GaVO4 (Cmcm), element: Ga by r2SCAN, harmonic => RMS displacement of Ga along one axis at 298 K (r2SCAN) 0.068 Å